Calculated properties

formula  case  method  peak restoring force on W [eV/Å]  outward z-displacement of W at max. force [angstrom]  polar ejection angle θ as the W clears the surface [deg]  E_kin,∥(W) on clearing the surface [eV]  slab kinetic energy as the W atom clears the surface [eV]  largest substrate-atom displacement u_max at the instant the emitted W gets clear [angstrom]
initially bare W(110), then modified (added F: 4.7 per nm²)  recoil ejection of W from the surface, kick along the outward normal to the W atom, which has 10 W-W and 1 W-F bonds to the surface and lies 1.59 Å below the highest atom, 0.85 nm² cell at 0 K, one trajectory after a recoil of 11.67 eV  r2SCAN molecular dynamics  4.84  0.72  30  0.29  0.77  0.52